Calculated properties

Q: What does ωB97X-D3(BJ) give for the vapor-phase ligand metathesis of MoHCl4 with AlH3 giving MoH2Cl3 and AlH2Cl?
A: The Mo–Cl bond distance (reacting bond, first reactant) is 2.26 angstrom, the Mo–Cl Mayer bond order in the first reactant (reacting bond) is 1.12, the Hirshfeld charge of Mo in the first reactant is 0.61 e, the r(Al-H) for the reacting bond of reactant 2 is 1.59 angstrom, the MBO(Al–H) for the reacting bond in the second reactant is 0.95 and the aluminum partial charge in reactant 2 (Hirshfeld scheme) is 0.49 e.

Task: estimate the ωB97X-D3(BJ) result for the transition state of the gas-phase ligand metathesis of MoO2Cl2 with In(CH3)3 yielding MoO2(CH3)Cl and In(CH3)2Cl (singlet PES).
Answer: breaking Mo–Cl bond length 2.26 angstrom, MBO of the breaking Mo–Cl bond 1.03, breaking In–C bond length 2.22 angstrom, MBO of the breaking In–C bond 0.76, length of the developing molybdenum–carbon bond 2.98 angstrom and Mayer bond order of the forming Mo-C bond 0.29

Q: What does ωB97X-D3(BJ) give for the gas-phase reaction MoOCl4 + CH3SH → MoO(CH3S)Cl3 + HCl?
A: The Mo–Cl bond distance (reacting bond, first reactant) is 2.27 angstrom, the Mo–Cl Mayer bond order in the first reactant (reacting bond) is 1.09, the Hirshfeld charge of Mo in the first reactant is 0.82 e, the r(H-S) for the reacting bond of reactant 2 is 1.34 angstrom and the MBO(H–S) for the reacting bond in the second reactant is 0.98.

Task: estimate the ωB97X-D3(BJ) result for the reactant complex of the gas-phase insertion Mo((CH3)3CN)2Cl2 + SiF2 → Mo((CH3)3CN)2(SiClF2)Cl (singlet spin state).
Answer: Mo-Cl bond length (bond that breaks during the reaction) 2.43 angstrom, Mo–Cl Mayer BO (bond cleaved in the reaction) 0.69, Mo–Si distance (bond formed in the reaction) 3.39 angstrom, molybdenum-silicon bond order from Mayer analysis for the bond that the reaction forms 0.06, Si–Cl distance (bond formed in the reaction) 2.47 angstrom and silicon-chlorine bond order from Mayer analysis for the bond that the reaction forms 0.48

Q: What does ωB97X-D3(BJ) give for the product complex of the gas-phase ligand exchange MoH3Cl2 + AlH3 → MoH4Cl + AlH2Cl (doublet)?
A: The Mo-Cl bond length (bond that breaks during the reaction) is 4.14 angstrom, the Mo–Cl Mayer BO (bond cleaved in the reaction) is 0.03, the Al-H bond length (bond that breaks during the reaction) is 2.14 angstrom, the Al–H Mayer BO (bond cleaved in the reaction) is 0.13, the Mo–H distance (bond formed in the reaction) is 1.66 angstrom and the molybdenum-hydrogen bond order from Mayer analysis for the bond that the reaction forms is 0.79.

Task: estimate the ωB97X-D3(BJ) result for the insertion MoO2Cl2(g) + GeH2(g) → MoO2(GeH2Cl)Cl(g).
Answer: internuclear distance R(Mo-Cl) of the ruptured bond in the reaction product 3.62 angstrom, Mo–Cl Mayer bond order in the product (broken bond) 0.06, new Mo–Ge bond length in the product 2.57 angstrom, Mo–Ge Mayer bond order in the product (new bond) 0.89, new Ge–Cl bond length in the product 2.16 angstrom and Ge–Cl Mayer bond order in the product (new bond) 1.00

Task: estimate the ωB97X-D3(BJ) result for the reactant complex of the gas-phase protolysis MoCp2Cl2 + HI → MoCp2ClI + HCl (singlet spin state).
Answer: Mo-Cl bond length (bond that breaks during the reaction) 2.45 angstrom, Mo–Cl Mayer BO (bond cleaved in the reaction) 0.82, H-I bond length (bond that breaks during the reaction) 1.66 angstrom, H–I Mayer BO (bond cleaved in the reaction) 0.84, Mo–I distance (bond formed in the reaction) 4.54 angstrom and molybdenum-iodine bond order from Mayer analysis for the bond that the reaction forms 0.02

Q: What does ωB97X-D3(BJ) give for the gas-phase protolysis MoHCp(CO)3 + HCl → MoCpCl(CO)3 + H2?
A: The interatomic distance R(Mo-Cl) of the newly created bond in the first product is 2.48 angstrom, the Mayer's bond order for the new molybdenum-chlorine bond in the first-listed product is 0.94, the Hirshfeld charge of Mo in the first product is 0.35 e, the newly formed H–H bond length in the second product is 0.76 angstrom and the Mayer bond order of the new H-H bond in the second product is 1.00.